DFT results

| Crystal | Symmetry | Case | Theory | Remark | Result | measured |
|---|---|---|---|---|---|---|
| Mg4Pt2AgPd5 | No. 12 | - | HISS | doubtful: it includes the strain energy of another functional's geometry | ΔE_mix vs. Cmmm Mg2PtPd3 and Cmmm Mg2PtAg3 -15.82 meV/atom | - |
| RbUCuS3 | Cmcm | Se substituting for S (5-fold site), 1 in 18 | GGA-PBEsol | - | lattice parameter a 3.900 Å; b 14.52 Å; lattice parameter c 10.12 Å; mean shortest interatomic distance from the doping site 2.413 Å; volume change per atom 0.484 % | - |
| Nb4GaGe | P4/mcc | - | vdW-DF2 | doubtful: it includes the strain energy of another functional's geometry | formation energy from the elements -0.10 eV/atom | - |
| Mg3MoO6 | No. 148 | neutral hydrogen in an interstitial position, simulation box of 40 atoms | HSE | - | maximum atomic displacement in the host lattice 0.223 Å | - |
| B2 VRu | - | iron dopant on a vanadium site, 12.5% Fe-doped | r²SCAN | - | density of states within about 0.4 eV of the Fermi energy 0.940 states/eV per atom; degree of spin polarisation around EF 47.05 %; total magnetization of the cell 9.724 μB; maximum spin magnetic moment on a single atom 3.420 μB | - |
| Sn2Pb3Se5S | No. 12 | - | PET-MAD-S 1.6 (machine-learned potential) | - | V/N 29.4 Å³/atom | - |
| FeCo3Ge (001) surface | No. 63 | t_film = 7.9 Å | MS-B86bl | - | density of states within about 0.2 eV of the Fermi energy 0.582 states/eV per atom; degree of spin polarisation around EF -24.34 %; maximum spin magnetic moment on a single atom 3.065 μB | - |
| Ti2TaGe2 | No. 127 | - | HSE | - | V/N 15.9 Å³/atom | - |
| ScZr4Cu (110) surface | No. 123 | t_film = 8.9 Å | r2SCAN+SOC | - | workfunction 3.56 eV | - |
| Sr2Mg3GaSn4 | No. 115 | neutral boron in an interstitial position, 30-atom cell, μi = μi(pure element) | GGA-PBEsol | - | ΔEf 2.04 eV | - |
| LaPdAgSn2 | No. 129 | neutral tin-site vacancy (4-fold site), simulation box of 30 atoms | r²SCAN | - | density of states within about 0.4 eV of the Fermi energy 0.446 states/eV per atom | - |
| Fr2TaCl6 | No. 225 | sulfur dopant on a chlorine site, 1/24 substitution | r²SCAN | - | density of states within about 0.4 eV of the Fermi energy 0.724 states/eV per atom | - |
| Hf7ZrC2N2 | No. 5 | - | vdW-DF-cx | doubtful: it includes the strain energy of another functional's geometry | formation energy from the elements -1.10 eV/atom | - |
| ScBiRu2O6 | No. 146 | magnesium dopant on a scandium site, 1/4 substitution | BLYP | doubtful: the average over energy may be far from the value at the Fermi level itself, and can even change the other way | density of states within about 0.4 eV of the Fermi energy 0.701 states/eV per atom | - |
| Ti8SnGeN4O2 | No. 44 | - | r²SCAN | - | V/N 11.6 Å³/atom | - |
| WPt2Ni | I4/mmm | (100) surface, 7.6 Å film | HSE | - | density of states within about 0.2 eV of the Fermi energy 0.395 states/eV per atom | - |
| Ga3AlP3Sb | No. 38 | - | GGA-PBEsol | - | calculated energy gap between occupied and unoccupied states 0.053 eV | - |
| Sr3Zn3CdIn2Ga6 | C2 | - | PET-MAD-S 1.6 (machine-learned potential) | - | polycrystalline transverse sound velocity 2.336 km/s; Debye temperature from elastic wave velocities 275.2 K | - |
| Pd3Ge (010) surface | No. 62 | t_film = 3.9 Å | r²SCAN | - | average distance from each atom to its closest neighbor 2.392 Å; z_max − z_min of the slab's atomic positions 2.931 Å; minimum interatomic distance 2.356 Å | - |
| PbCd5S3Te3 | No. 8 | neutral sulfur on the tellurium site (next to 4 Cd), simulation box of 36 atoms | DFT-LDA | - | calculated largest Eg near the Fermi energy 0.769 eV; calculated energy gap between occupied and unoccupied states 0.769 eV | - |
| MgO | Fm-3m | - | PBE0-1/3 | - | calculated largest Eg near the Fermi energy 8.280 eV; calculated energy gap between occupied and unoccupied states 8.280 eV | band gap 7.83 eV |
| SrLa4Pt4 | No. 87 | - | GGA-PBEsol | - | density of states within about 0.2 eV of the Fermi energy 0.606 states/eV per atom; Hill shear modulus 20.97 GPa; Young's modulus (Voigt–Reuss–Hill average) 55.65 GPa; stiffness matrix element C11 84.20 GPa; stiffness matrix element C12 33.59 GPa; stiffness matrix element C13 32.16 GPa | - |
| Ba4RhO6 | No. 139 | neutral oxygen-site vacancy (next to 2 Rh), 33-atom cell, μi = μi(pure element) | HSE | doubtful: it includes the strain energy of another functional's geometry | ΔEf 2.30 eV | - |
| TaW3SSe7 | P3m1 | neutral Se vacancy (site 6 of 7), 36-atom cell | r2SCAN+SOC | - | density of states within about 0.4 eV of the Fermi energy 0.200 states/eV per atom | - |
| strontium zinc oxide (10-10) surface | No. 152 | t_film = 16.3 Å | MS1 | - | E_vac − E_VBM 4.29 eV | - |
| ordered FeSi0.25Ge0.75 | No. 146 | - | r²SCAN | - | density ρ 7.899 g/cc; average distance from each atom to its closest neighbor 2.328 Å; average nearest-neighbor distance around Si (CN = 13) 2.644 Å; average nearest-neighbor distance around Ge (CN = 13) 2.659 Å | - |
| CoCu4Al5 (010) surface | No. 12 | t_film = 6.0 Å | GGA-PBEsol | - | density of states within about 0.2 eV of the Fermi energy 0.494 states/eV per atom | - |
| Ga2Al3N3P2 | No. 160 | germanium dopant on a phosphorus site (next to 1 Al and 3 Ga), 1/8 substitution | MS-PBEl | doubtful: it includes the strain energy of another functional's geometry | ΔE_sub 1.51 eV | - |
| Sc5Ir4Pd (110) surface | No. 123 | t_film = 8.9 Å | r²SCAN | - | workfunction 4.09 eV | - |
| LaRhSn5 | No. 123 | antimony dopant on a tin site (11-fold site), 1/20 substitution | r²SCAN | doubtful: the cells may differ in a second way, such as a distortion that only some of them made, so their differences needn't come from the stated change | density of states within about 0.4 eV of the Fermi energy 0.411 states/eV per atom | - |
| K2TiO3 | Cmcm | Zr substituting for Ti, 1 in 6 | HSE | - | calculated largest Eg near the Fermi energy 5.324 eV; calculated energy gap between occupied and unoccupied states 5.324 eV | - |
| Hf5In2 | No. 2 | zinc dopant on an indium site, 1/8 substitution | MACE-MPA-0 (machine-learned potential) | - | ΔE_sub 0.18 eV | - |